First-principles data

| Formula | System | Theory | Remark | Result |
|---|---|---|---|---|
| gas-phase reaction Pb(NMe2)2 → PbH(NMe2) + MeN=CH2 | - | PBE0-D3(BJ) | not checked against measurements | activation enthalpy at 298 K (one step) 125.0 kJ/mol; activation entropy at 298 K and 1 bar (one step) 4 J/(mol K) |
| gas-phase reaction Al(dmap)Cl2 → Al(CH3)Cl2 + CH3N(CH3)CH2CHO | dmap: 1-dimethylamino-2-propoxide | PBE0-D3(BJ) | the same calculation in ωB97M-V missed its lab check on main-group barriers; the saddle lies below the separated products | activation enthalpy at 298 K (one step) 279.9 kJ/mol; activation entropy at 298 K and 1 bar (one step) -1 J/(mol K) |
| gas-phase formation of MoO₂ClF and SiH₂ClF from MoO₂F₂ and SiH₂Cl₂ via ligand exchange | - | PBE0-D3(BJ)//ωB97X-D3(BJ) | not checked against measurements | activation enthalpy at 298 K (from separated reactants, singlet path) 47.2 kJ/mol |
| the gas-phase oxidative addition IrCp(CO) + CH3OH → IrH(CH3O)Cp(CO) | - | CCSD(T)//ωB97X-D3(BJ) | the same calculation in ωB97M-V missed its lab check on activation energies; strong spin-orbit coupling is left out; its basis overbinds saddles with such heavy atoms, so the barrier is probably too low | activation enthalpy at 298 K (from separated reactants, singlet path) -56.9 kJ/mol |
| the gas-phase reaction TaI5 + H2S → TaI4(SH) + HI | - | ωB97M(2)//PBE0-D3(BJ) | not checked against measurements; the barrier from the reactants' complex may be much higher | activation enthalpy at 298 K (one step, from separated reactants) 25.0 kJ/mol |
| gas-phase reaction NiBr2 + NH3 → NiBr(NH2) + HBr | - | r2SCAN-D4//PBE0-D3(BJ) | not checked against measurements; the saddle lies below the separated products; the barrier from the reactants' complex may be much higher | activation enthalpy at 298 K (one step, from separated reactants) 74.7 kJ/mol |
| gas-phase reaction Al(OtBu)3 + H2S → Al(OtBu)2(SH) + tBuOH | - | ωB97M-V//PBE0-D3(BJ) | not checked against measurements; the saddle lies below the separated products; the reactants first form a complex; the barrier from the reactants' complex may be much higher | activation enthalpy at 298 K (one step, from separated reactants) -23.4 kJ/mol; Gibbs energy of activation at 298 K and 1 bar (one step, from separated reactants) 23 kJ/mol; Gibbs energy of activation at 500 K and 1 bar (one step, from separated reactants) 54 kJ/mol; Gibbs energy of activation at 700 K and 1 bar (one step, from separated reactants) 85 kJ/mol |
| gas-phase abstraction Ru(dmbd)(CO)3 + NH2 → Ru(CH3C(CH2)C(CH2)CH2)(CO)3 + NH3 | dmbd: 2,3-dimethylbutadiene | ωB97M-V//ωB97X-D3(BJ) | this method missed its lab check on activation energies | activation enthalpy at 298 K (from separated reactants, doublet path) 26.4 kJ/mol |
| the gas-phase reaction Si(CH3)3(OCH3) + cyclo[NHSiH2NHSiH2] → Si(CH3)3(NHSiH2NHSiH2OCH3) | second reactant: a molecular model of a silazane ring of two Si; surface modeled: silicon nitride | r2SCAN-D4//ωB97X-D3(BJ) | not checked against measurements; a structure keeps a stray imaginary mode | activation enthalpy at 298 K (from separated reactants, singlet path) 44.5 kJ/mol |
| gas-phase abstraction Ni(tmeda)Cl2 + H → Ni(CH3N(CH3)CH2CHN(CH3)CH3)Cl2 + H2 | tmeda: tetramethylethylenediamine | PBE0-D3(BJ)//ωB97X-D3(BJ) | the same calculation in ωB97M-V missed its lab check on activation energies; spin-contaminated | activation enthalpy at 298 K (from separated reactants, doublet path) 43.6 kJ/mol |
| gas-phase reaction Ga(acac)3 + HF → GaF(acac)2 + Hacac | acac: acetylacetonato | ωB97M-V//PBE0-D3(BJ) | not checked against measurements; the barrier from the reactants' complex may be much higher | activation enthalpy at 298 K (one step, from separated reactants) 58.3 kJ/mol; Gibbs energy of activation at 298 K and 1 bar (one step, from separated reactants) 100 kJ/mol; Gibbs energy of activation at 500 K and 1 bar (one step, from separated reactants) 130 kJ/mol; Gibbs energy of activation at 700 K and 1 bar (one step, from separated reactants) 160 kJ/mol |
| gas-phase reaction Hf(CH3)2Cp2 + Si(OH)(OSiH3)3 → Hf(OSi(OSiH3)3)(CH3)2Cp + CpH | second reactant: a molecular model of a lone silanol; surface modeled: silica | PBE0-D3(BJ)//ωB97X-D3(BJ) | not checked against measurements; part of the path wasn't followed, so the barrier may be higher | activation enthalpy at 298 K (from separated reactants, singlet path) 45.5 kJ/mol |
| the gas-phase protolysis Rh(cod)Cp + HI → Rh(cod)I + CpH | cod: 1,5-cyclooctadiene | ωB97M-V//ωB97X-D3(BJ) | this method missed its lab check on activation energies; the saddle lies below the separated products | activation enthalpy at 298 K (from separated reactants, singlet path) 53.2 kJ/mol |
| gas-phase reaction SiH3Me → SiHMe + H2 | - | ωB97M-V//PBE0-D3(BJ) | this method missed its lab check | activation enthalpy at 298 K (one step) 253.5 kJ/mol; Gibbs energy of activation at 298 K and 1 bar (one step) 248 kJ/mol; Gibbs energy of activation at 500 K and 1 bar (one step) 245 kJ/mol; Gibbs energy of activation at 700 K and 1 bar (one step) 242 kJ/mol |
| gas-phase reaction Al(C2H5)2(dmap) → Al(CH3N(CH2)CH2CH(CH3)O)(C2H5) + C2H6 | dmap: 1-dimethylamino-2-propoxide | RPBE//PBE0-D3(BJ) | the same calculation in ωB97M-V missed its lab check on main-group barriers | activation enthalpy at 298 K (one step) 196.9 kJ/mol |
| gas-phase oxidative addition Rh(acac)(cod) + HCl → RhH(acac)(cod)Cl | acac: acetylacetonate, cod: 1,5-cyclooctadiene | PW6B95-D3(BJ)//ωB97X-D3(BJ) | the same calculation in ωB97M-V missed its lab check on activation energies | activation enthalpy at 298 K (from separated reactants, singlet path) 59.3 kJ/mol |
| gas-phase reaction ZnH(NEt2) → Zn + HNEt2 | - | r2SCAN-D4//PBE0-D3(BJ) | not checked against measurements | activation enthalpy at 298 K (one step) 233.2 kJ/mol |
| reaction of TaBr₅ with SiHCl₃ to form Ta(SiCl₃)Br₄ and HBr in the gas phase | - | ωB97M-V//ωB97X-D3(BJ) | not checked against measurements | activation enthalpy at 298 K (from separated reactants, singlet path) 139.2 kJ/mol |
| reaction of SnCl₄ with Si₂H₆ to form Sn(SiH₃)Cl₃ and SiH₃Cl in the gas phase | - | PBE0-D3(BJ)//ωB97X-D3(BJ) | not checked against measurements | activation enthalpy at 298 K (from separated reactants, singlet path) 150.3 kJ/mol |
| gas-phase formation of Hf(NH₂NH)Cl₃ and HCl from HfCl₄ and N₂H₄ by protonolysis | - | ωB97M-V//ωB97X-D3(BJ) | this method missed its lab check on activation energies; the saddle lies below the separated products | activation enthalpy at 298 K (from separated reactants, singlet path) 10.7 kJ/mol |
| gas-phase reaction SiCl3(CH2CH2CH3) + Si(OH)(CH3)(OSiH3)2 → Si(CH3)(OSiH3)2(OSiCl2(CH2CH2CH3)) + HCl | second reactant: a molecular model of a silanol beside a methyl; surface modeled: a low-k organosilicate | PW6B95-D3(BJ)//ωB97X-D3(BJ) | not checked against measurements; part of the path wasn't followed, so the barrier may be higher | activation enthalpy at 298 K (from separated reactants, singlet path) 37.5 kJ/mol |
| the gas-phase ligand exchange MoH2Cp2 + SiH2I2 → MoHCp2I + SiH3I | - | PBE0-D3(BJ)//ωB97X-D3(BJ) | not checked against measurements; part of the path wasn't followed, so the barrier may be higher | activation enthalpy at 298 K (from separated reactants, singlet path) 83.2 kJ/mol |
| gas-phase reaction CoCp2 + Si(OH)4 → Co(OSi(OH)3)Cp + CpH | second reactant: a molecular model of a silanol, in a model with no Si-H; surface modeled: silica | PBE0-D3(BJ)//ωB97X-D3(BJ) | not checked against measurements; part of the path wasn't followed, so the barrier may be higher | activation enthalpy at 298 K (from separated reactants, doublet path) 74.4 kJ/mol |
| the gas-phase reaction MoBr4 + NH3 → MoBr3(NH2) + HBr | - | CCSD(T)//PBE0-D3(BJ) | not checked against measurements; the barrier from the reactants' complex may be much higher | activation enthalpy at 298 K (one step, from separated reactants) 62.9 kJ/mol |
| gas-phase reaction RuCpEt(CO)2 + SiH4 → RuCpH(CO)2 + SiH3Et | - | ωB97M-V | not checked against measurements; the program warned about an electronic state; oxidative addition wasn't searched | activation enthalpy at 298 K (one step, from separated reactants) 300.0 kJ/mol; Gibbs energy of activation at 298 K and 1 bar (one step, from separated reactants) 344 kJ/mol; Gibbs energy of activation at 500 K and 1 bar (one step, from separated reactants) 375 kJ/mol; Gibbs energy of activation at 700 K and 1 bar (one step, from separated reactants) 406 kJ/mol; activation entropy at 298 K and 1 bar (one step, from separated reactants) -149 J/(mol K) |
| reaction of NiCl₂ with Si₂H₆ to form Ni(SiH₃)Cl and SiH₃Cl in the gas phase | - | PW6B95-D3(BJ)//ωB97X-D3(BJ) (ωB97X-V for some structures) | not checked against measurements | activation enthalpy at 298 K (from separated reactants, triplet path) 36.1 kJ/mol |
| gas-phase reaction In(OMe)3 + H2S → In(OMe)2(SH) + MeOH | - | CCSD(T)//PBE0-D3(BJ) | not checked against measurements; the reactants first form a complex; the barrier from the reactants' complex may be much higher | activation enthalpy at 298 K (one step, from separated reactants) -43.7 kJ/mol |
| the gas-phase reaction ZnEt2 + H2S → ZnEt(SH) + C2H6 | - | PBE0-D3(BJ) | not checked against measurements; the barrier from the reactants' complex may be much higher | activation enthalpy at 298 K (one step, from separated reactants) 51.5 kJ/mol; activation entropy at 298 K and 1 bar (one step, from separated reactants) -147 J/(mol K) |
| gas-phase reaction Bi(NMe2)3 + H2O → Bi(NMe2)2(OH) + HNMe2 | - | ωB97M(2)//PBE0-D3(BJ) | not checked against measurements; the barrier from the reactants' complex may be much higher | activation enthalpy at 298 K (one step, from separated reactants) 2.1 kJ/mol |
| insertion channel of the gas-phase SiCl₂ + BCl₃ reaction leading to BCl₂SiCl₃ | - | ωB97M-V//ωB97X-D3(BJ) | this method missed its lab check on activation energies | activation enthalpy at 298 K (from separated reactants, singlet path) 5.3 kJ/mol |
| gas-phase reaction CH3NC(CH3)NCH2 → CH3NCCH2 + CH2NH | - | rev-vdW-DF2//PBE0-D3(BJ) | the same calculation in ωB97M-V missed its lab check on main-group barriers | activation enthalpy at 298 K (one step) 260.9 kJ/mol |
| gas-phase reaction Al(CH3CH2CH2CH2)(CH3)2 → Al(C2H5)(CH3)2 + C2H4 | - | rev-vdW-DF2//PBE0-D3(BJ) | the same calculation in ωB97M-V missed its lab check on main-group barriers | activation enthalpy at 298 K (one step) 140.0 kJ/mol |